We ran MACE-MPA-0 (machine-learned potential) on the point defect Sn_Sb (site 2 of 3) in Al6AsSb5 [C2] (1 out of 20) and found that its substitutional energy is 0.75 eV.

When the point defect Au_Mg in MgCdS2 [P-4m2] (1 out of 8) is calculated with PBEsol+D3(BJ) (remark: doubtful: it includes the strain energy of another functional's geometry), the substitutional energy is 4.18 eV.

We ran hybrid DFT (HSE06) on the point defect Ti_Ta in ditantalum silicide [I4/mcm] (1 out of 16) and found that its substitutional energy is -0.24 eV.

When the point defect Cr_Ge in PdNiGe [P4/nmm] (1 out of 8) is calculated with SCAN (remark: doubtful: it includes the strain energy of another functional's geometry), the substitutional energy is 2.24 eV.

We ran MACE-MPA-0 (machine-learned potential) on Zn substituting for Ag (3-fold site) in Ca2RuAg3O6 [C2/m] (1 in 9) (remark: not the ground state) and found that its substitutional energy is -1.17 eV.

We ran hybrid DFT (HSE06) on Ti substituting for Cr in TaCrB4 [P6/mmm] (1 in 4) (remark: doubtful) and found that its substitutional energy is -1.98 eV.

We ran WC on the point defect Br_Te (6-fold site) in BaYCuTe3 [Cmcm] (1 out of 18) (remark: doubtful: it includes the strain energy of another functional's geometry) and found that its substitutional energy is -0.41 eV.

We ran r2SCAN+rVV10 on the point defect Ni_Pt in Rh7Pt [Fm-3m] (1 out of 4) and found that its substitutional energy is 0.43 eV.

When Na substituting for Li in LiInP2O7 [P21] (1 in 6) is calculated with PBEsol+D3(BJ) (remark: doubtful: it includes the strain energy of another functional's geometry), the substitutional energy is 0.14 eV.

We ran hybrid DFT (HSE06) on Sb substituting for Pb in Ba3ScPb2O9 [P-3m1] (1 in 4) (remark: doubtful: a missing or small moment may come from starting with too little spin, or none) and found that its substitutional energy is -5.18 eV.

When the point defect Al_Zn in MnZnGa2 [P4/mmm] (1 out of 8) is calculated with PET-OMat-S (machine-learned potential), the substitutional energy is -0.03 eV.

We ran rVV10 on the point defect Te_Se (next to 3 Zr) in ZrSn3S6Se2 [P3m1] (1 out of 6) and found that its substitutional energy is 0.77 eV.

We ran DFT (PBEsol) on the point defect Ga_Sn in MgSnPAs [I2_12_12_1] (1 out of 8) and found that its substitutional energy is 0.37 eV.

When W substituting for Ta in TaNb5As2P4 [P1] (1 in 4) is calculated with DFT (r2SCAN), the substitutional energy is 1.15 eV.

We ran vdW-DF-cx on the point defect Sn_Sb in BaMg2SbBi [P3m1] (1 out of 9) (remark: doubtful: it includes the strain energy of another functional's geometry) and found that its substitutional energy is 1.39 eV.

We ran MACE-MPA-0 (machine-learned potential) on the point defect Pd_Cu (site 2 of 4) in SrCa3Cu4 [P3m1] (1 out of 16) and found that its substitutional energy is -1.02 eV.

We ran DFT-LDA on the point defect Sb_Se in SnGeSeTe [Cm] (1 out of 9) (remark: doubtful: it includes the strain energy of another functional's geometry) and found that its substitutional energy is 0.99 eV.

When As substituting for Se (site 3 of 3) in Li2Ta2Se3S [P3m1] (1 in 12) is calculated with PET-OMAD-S (machine-learned potential), the substitutional energy is 0.92 eV.

We ran PET-OMAD-S (machine-learned potential) on the point defect Ta_Ca in CaRh2 [Fd-3m] (1 out of 8) and found that its substitutional energy is 0.52 eV.

We ran DFT-LDA on the point defect In_Ga in Ca5GaGe2 [I4/mcm] (1 out of 4) (remark: doubtful: it includes the strain energy of another functional's geometry) and found that its substitutional energy is -0.31 eV.

We ran r2SCAN+SOC on the point defect Ge_Ga in Ti4GaSn [P-6m2] (1 out of 6) (remark: doubtful: it includes the strain energy of another functional's geometry) and found that its substitutional energy is -0.37 eV.

We ran DFT (r2SCAN) on the point defect S_O in H4CrO2Cl2 [C2/m] (1 out of 6) (remark: not the ground state; doubtful: the cell's symmetry or starting geometry may have kept it from a lower structure) and found that its substitutional energy is 3.27 eV.

When the point defect Re_W in Ta3W2 [I4/mmm] (1 out of 10) is calculated with DFT-LDA (remark: doubtful: it includes the strain energy of another functional's geometry), the substitutional energy is -0.84 eV.

We ran r2SCAN+D3(BJ) on the point defect Sb_Se (site 1 of 4) in HfSn3Se8 [P-1] (1 out of 16) (remark: doubtful: it includes the strain energy of another functional's geometry) and found that its substitutional energy is 2.04 eV.